Mg2TiGeO6 (space group R3) by rigid-ion Morse (force field) → Hill-averaged shear modulus GH 89.41 GPa, Hill-averaged Young's modulus 230.6 GPa, single-crystal elastic constant C11 307.1 GPa, single-crystal elastic constant C12 129.2 GPa, single-crystal elastic constant C13 102.7 GPa, single-crystal elastic constant C33 364.3 GPa
cubic SrTiO3 (space group Pm-3m, No. 221) by PBEsol → Hill-averaged shear modulus GH 117.4 GPa, Hill-averaged Young's modulus 290.6 GPa, single-crystal elastic constant C11 348.6 GPa, single-crystal elastic constant C12 103.3 GPa, single-crystal elastic constant C44 114.0 GPa; vs expt.: shear modulus = 116.8 GPa, Young's modulus = 267 GPa, C11 = 319 GPa (cubic perovskite, 298 K), C12 = 105 GPa (cubic), C44 = 122 GPa (cubic perovskite)
Hf4TiN5 (space group I4/mmm) by PET-MAD-S 1.6 (machine-learned potential) → Hill-averaged shear modulus GH 131.5 GPa, Hill-averaged Young's modulus 331.3 GPa, single-crystal elastic constant C11 402.3 GPa, single-crystal elastic constant C12 206.3 GPa, single-crystal elastic constant C13 96.52 GPa, single-crystal elastic constant C33 469.2 GPa
orthorhombic ordered GaAs0.75Sb0.25 (space group Amm2, No. 38) by PBEsol (remark: doubtful) → Hill-averaged shear modulus GH 37.75 GPa, Hill-averaged Young's modulus 94.58 GPa, Hill-averaged Poisson ratio 0.253, Vickers hardness (empirical model) 5.700 GPa, polycrystalline P-wave velocity 4.607 km s⁻¹, speed of sound (shear waves, polycrystal) 2.650 km s⁻¹
zinc-blende ZnO by PBEsol+D3 → Hill-averaged shear modulus GH 34.06 GPa, Hill-averaged Young's modulus 94.75 GPa, single-crystal elastic constant C11 164.3 GPa, single-crystal elastic constant C12 135.0 GPa, single-crystal elastic constant C44 59.26 GPa; vs expt.: ZnO (P63mc): shear modulus = 44.2 GPa, Young's modulus = 123 GPa
MgCdScGa3O8 (space group R3m) by SevenNet-l3i5 (machine-learned potential) → Hill-averaged shear modulus GH 54.92 GPa, Hill-averaged Young's modulus 146.9 GPa, single-crystal elastic constant C11 237.1 GPa, single-crystal elastic constant C12 112.3 GPa, single-crystal elastic constant C13 98.86 GPa, single-crystal elastic constant C33 263.1 GPa
hexagonal BN (space group P-6m2, No. 187) by GFN1-xTB (tight binding) → Hill-averaged shear modulus GH 78.61 GPa, Hill-averaged Young's modulus 195.0 GPa, single-crystal elastic constant C11 837.3 GPa, single-crystal elastic constant C12 238.8 GPa, single-crystal elastic constant C13 0.90 GPa; vs expt.: BN (cubic, F-43m): shear modulus = 405 GPa (polycrystal, 298 K, binderless sintered, grain size 2-12 um); BN (α, P63/mmc): Young's modulus = 33.73 GPa (ceramic, 298 K, hot-pressed, perpendicular to pressing direction)
cubic Ti (space group Fm-3m, No. 225) by GFN1-xTB (tight binding) → Hill-averaged shear modulus GH 61.62 GPa, Hill-averaged Young's modulus 163.0 GPa, single-crystal elastic constant C11 222.3 GPa, single-crystal elastic constant C12 118.4 GPa, single-crystal elastic constant C44 69.03 GPa, Hill-averaged Poisson ratio 0.323; vs expt.: Ti (P63/mmc): shear modulus = 44.8 GPa (99.0% Ti), Young's modulus = 110 GPa (annealed), Poisson's ratio = 0.31 (polycrystal, 298 K, typical value, isotropic)
NbP (space group P-6m2) by PET-OMAD-S (machine-learned potential) → Hill-averaged shear modulus GH 100.8 GPa, Hill-averaged Young's modulus 253.8 GPa, single-crystal elastic constant C11 240.2 GPa, single-crystal elastic constant C12 107.1 GPa, single-crystal elastic constant C13 144.5 GPa, single-crystal elastic constant C33 355.4 GPa
diamond cubic Si (space group Fd-3m) by RPBE → Hill-averaged shear modulus GH 63.90 GPa, Hill-averaged Young's modulus 153.8 GPa, single-crystal elastic constant C44 77.00 GPa, speed of sound (shear waves, polycrystal) 5.355 km s⁻¹, θD from elastic constants 638.9 K; vs expt.: shear modulus = 64.1 GPa, Young's modulus = 179 GPa (diamond cubic, 298 K), C44 = 79.6 GPa (single crystal, 298 K, adiabatic), transverse speed of sound = 5845 m/s (diamond, 298 K), Debye temperature = 625 K (diamond type)
Pt2RuNiSi4 (space group Pm) by MACE-MPA-0 (machine-learned potential) → Hill-averaged shear modulus GH 77.50 GPa, Hill-averaged Young's modulus 203.3 GPa, Hill-averaged Poisson ratio 0.311, polycrystalline P-wave velocity 5.414 km s⁻¹, speed of sound (shear waves, polycrystal) 2.833 km s⁻¹, θD from elastic constants 389.3 K
tetragonal K2NiCl4 (space group P4/mmm, No. 123) by PET-OMat-S+D3(BJ) (machine-learned potential) → Hill-averaged shear modulus GH 10.62 GPa, Hill-averaged Young's modulus 26.05 GPa, single-crystal elastic constant C11 32.96 GPa, single-crystal elastic constant C12 5.05 GPa, single-crystal elastic constant C13 8.74 GPa, single-crystal elastic constant C33 31.86 GPa
CsPbCl3 (space group Pm-3m), on the lattice of CsPbBr3 by PET-OMat-S (machine-learned potential) → Hill-averaged shear modulus GH 7.21 GPa, Hill-averaged Young's modulus 17.48 GPa, single-crystal elastic constant C11 23.73 GPa, single-crystal elastic constant C12 3.35 GPa, single-crystal elastic constant C44 5.70 GPa, Hill-averaged Poisson ratio 0.213; vs expt.: unstrained CsPbCl3 (cubic perovskite, Pm-3m): shear modulus = 5.67 GPa (single crystal, 323 K, isotropic Hill average from single-crystal elastic constants, ultrasonic pulse), Poisson's ratio = 0.373 (single crystal, 323 K, isotropic Hill average from single-crystal elastic constants, ultrasonic pulse)
hexagonal Fe2AsI (space group P-6m2, No. 187) by PET-OMat-S (machine-learned potential) → Hill-averaged shear modulus GH 16.48 GPa, Hill-averaged Young's modulus 44.05 GPa, single-crystal elastic constant C11 94.11 GPa, single-crystal elastic constant C12 43.55 GPa, single-crystal elastic constant C13 13.24 GPa, single-crystal elastic constant C33 83.07 GPa
rhombohedral CuBiTe2 (space group R-3m, No. 166) by SevenNet-0 (machine-learned potential) → Hill-averaged shear modulus GH 13.07 GPa, Hill-averaged Young's modulus 36.41 GPa, single-crystal elastic constant C11 65.29 GPa, single-crystal elastic constant C12 49.55 GPa, single-crystal elastic constant C13 47.26 GPa, single-crystal elastic constant C33 94.70 GPa
antiperovskite Sr3PbO by MACE-MPA-0 (machine-learned potential) → Hill-averaged shear modulus GH 33.67 GPa, Hill-averaged Young's modulus 80.71 GPa, single-crystal elastic constant C11 81.31 GPa, single-crystal elastic constant C12 26.30 GPa, single-crystal elastic constant C44 38.53 GPa, Hill-averaged Poisson ratio 0.199